Calculated properties

Task: estimate the ωB97M-V//ωB97X-D3(BJ) result for the gas-phase F-loss channel [BF(OH)]⁺ → [B(OH)]⁺ + F (remark: not checked against measurements).
Answer: energy change on dissociation at 0 K 7.20 eV